Computed values

MgB2C6 in No. 14 | DFT (r2SCAN) | incompressibility: 140 GPa
ScRuAs in No. 189 | DFT (r2SCAN) | incompressibility: 168 GPa